Calculated properties

When Ru₂Rh₃CoAl₆ (Pmmm, No. 47) (-3% [001] uniaxial strain) is calculated with MACE-MPA-0 (machine-learned potential), the strain energy is 11.61 meV per atom and the tension-positive uniaxial stress is -9.261 GPa.
When Al₃As₂Sb (P3m1, No. 156) ((112̄0)-plane biaxial strain: -4.5%) is calculated with GGA-PBEsol, the strain energy is 42.82 meV per atom and the mean in-plane stress (negative in compression) is -6.090 GPa.
When Ba₂HfZrO₆ (P4/mmm, No. 123) (+4.5% [100] uniaxial strain) is calculated with GGA-PBE, the strain energy is 20.65 meV per atom and the tension-positive uniaxial stress is 9.891 GPa.
When tantalum pentoxide (Cmmm, No. 65) (+3% [100] uniaxial strain) is calculated with PET-OMat-S (machine-learned potential), the strain energy is 9.508 meV per atom and the tension-positive uniaxial stress is 7.243 GPa.
When MnFe₆Co (P4/mmm, No. 123) ((001) in-plane biaxial strain of -1.5%, no out-of-plane cell relaxation) is calculated with MEAM (force field), the strain energy is 6.645 meV per atom and the mean in-plane stress (negative in compression) is -6.273 GPa.
We ran bond-order (force field) on CdZnTe₂ (P3m1, No. 156) ((0001)-plane biaxial strain: +2%) and found that its strain energy is 6.729 meV per atom and its mean in-plane stress (negative in compression) is 1.687 GPa.
When HfNb₄C₅ (R3̄m, No. 166) ((0001)-plane biaxial strain: +1.2%) is calculated with MACE-MPA-0 (machine-learned potential), the strain energy is 5.590 meV per atom and the mean in-plane stress (negative in compression) is 6.340 GPa.
We ran SevenNet-l3i5 (machine-learned potential) on LaNiAl₂ (Cmmm, No. 65) ((001)-plane biaxial strain: -0.75%) and found that its strain energy is 0.893 meV per atom and its mean in-plane stress (negative in compression) is -0.935 GPa.
When GeSi₉ (Imm2, No. 44) (sheared by +2.25% between the [100] and [001] axes) is calculated with PET-OMAD-S (machine-learned potential), the strain energy is 2.098 meV per atom and the shearing stress (τ) is 1.421 GPa.
We ran PET-OMat-S+D3(BJ) (machine-learned potential) on CdZnS₂ (P3m1, No. 156) ((0001)-plane biaxial strain: +1.2%) and found that its strain energy is 2.082 meV per atom and its mean in-plane stress (negative in compression) is 1.245 GPa.
When SiGe (P3̄m1, No. 164) ((112̄0)-plane biaxial strain: +2.4%) is calculated with BLYP, the strain energy is 11.45 meV per atom and the mean in-plane stress (negative in compression) is 3.200 GPa.
When TiW (Cmmm, No. 65) (+3% [010] uniaxial strain) is calculated with GGA-PBE (remark: doubtful), the strain energy is 9.066 meV per atom.
When Pb2ZrTiO6 (P4mm) (-3.6% biaxial strain in the (110) plane, other dimensions held) is calculated with PET-MAD-S 1.6+D3(BJ) (machine-learned potential), the strain energy is 33.97 meV per atom and the mean in-plane stress (negative in compression) is -12.70 GPa.
We ran MACE-MPA-0 (machine-learned potential) on NbCo (Pm-3m) (+1% uniaxial strain along [111], other dimensions held) and found that its strain energy is 1.122 meV per atom and its tension-positive uniaxial stress is 2.426 GPa.
When SnGe3O8 (P2) (+2% uniaxial strain along [001]) is calculated with rigid-ion Morse (force field), the strain energy is 4.293 meV per atom and the tension-positive uniaxial stress is 6.854 GPa.
When a sheet of PbSnNF (+1.2% biaxial strain in its plane) is calculated with GGA-PBEsol, the strain energy is 1.200 meV per atom and the average in-plane stress (tensile positive) is 0.631 N/m.
We ran GGA-PBEsol on Hf₂Zr₃O₁₀ (C2/m, No. 12) (sheared by +3% between the [001] and [010] axes) and found that its strain energy is 2.113 meV per atom and its shearing stress (τ) is 2.109 GPa.
When RuRhCo₂ (C2/m, No. 12) ((100) in-plane biaxial strain of +2%, no out-of-plane cell relaxation) is calculated with GGA-PBE (remark: doubtful), the strain energy is 15.87 meV per atom.
When InAlO₃ (R32, No. 155) ((0001)-plane biaxial strain: +1%) is calculated with MACE-MPA-0 (machine-learned potential), the strain energy is 2.689 meV per atom and the mean in-plane stress (negative in compression) is 3.925 GPa.
We ran SevenNet-0 (machine-learned potential) on Cr2VAs2I2 (C2/m) (+1% biaxial strain in the (001) plane) and found that its strain energy is 1.101 meV per atom and its mean in-plane stress (negative in compression) is 0.760 GPa.
We ran MEAM (force field) on aluminum nitride (ε = -4.5% along [112̄0], all other strain components zero) and found that its strain energy is 24.37 meV per atom and its tension-positive uniaxial stress is -17.63 GPa.
When a 2D sheet of MoW₃Se₆Te₂ (uniaxial strain of +1% in the sheet plane, transverse to the shortest primitive vector) is calculated with GGA-PBEsol, the strain energy is 0.950 meV per atom and the uniaxial stress (tension positive) is 1.106 N/m.
We ran PET-OMAD-S (machine-learned potential) on Cu₃Zn₂ (R3̄m, No. 166) ((0001)-plane biaxial strain: +3%) and found that its strain energy is 12.82 meV per atom and its mean in-plane stress (negative in compression) is 5.064 GPa.
We ran EAM (force field) on fluorite-type Al₂Cu ((111)-plane biaxial strain: +0.5%) and found that its strain energy is 0.675 meV per atom and its mean in-plane stress (negative in compression) is 1.428 GPa.
We ran CHGNet 0.3.0 (machine-learned potential) on Nb₂VN₃ (P6̄m2, No. 187) ((0001)-plane biaxial strain: +1.2%) and found that its strain energy is 3.708 meV per atom and its mean in-plane stress (negative in compression) is 3.875 GPa.
We ran PET-OMat-S (machine-learned potential) on Zn₅S₃Se₂ (R3m, No. 160) (-1.2% [11̄00] uniaxial strain) and found that its strain energy is 0.795 meV per atom and its tension-positive uniaxial stress is -0.993 GPa.
We ran GGA-PBEsol on InGa₂P₂As (Imm2, No. 44) (ε = +2.4% along [100], all other strain components zero) and found that its strain energy is 5.027 meV per atom and its tension-positive uniaxial stress is 3.032 GPa.
When rock-salt silver chloride ((110)-plane biaxial strain: +1.5%) is calculated with GGA-PBE, the strain energy is 0.916 meV per atom and the mean in-plane stress (negative in compression) is 0.500 GPa.
We ran MACE-MPA-0 (machine-learned potential) on hexagonal lanthanum oxide (P3̄m1, No. 164) (ε = +3% along [112̄0], all other strain components zero) and found that its strain energy is 7.936 meV per atom and its tension-positive uniaxial stress is 4.968 GPa.
We ran PET-OMat-S (machine-learned potential) on ZnSnCTe (I2₁2₁2₁, No. 24) ((001)-plane biaxial strain: -2%) and found that its strain energy is 6.793 meV per atom and its mean in-plane stress (negative in compression) is -2.487 GPa.
We ran PET-OMat-S (machine-learned potential) on TbCoGa5 (P4/mmm) (+3.6% biaxial strain in the (100) plane, other dimensions held) and found that its strain energy is 26.53 meV per atom and its mean in-plane stress (negative in compression) is 6.067 GPa.
When GeSi4C5 (P3m1) (+1% biaxial strain in the (0001) plane, other dimensions held) is calculated with PET-MAD-S 1.6+D3(BJ) (machine-learned potential), the strain energy is 3.690 meV per atom and the mean in-plane stress (negative in compression) is 5.467 GPa.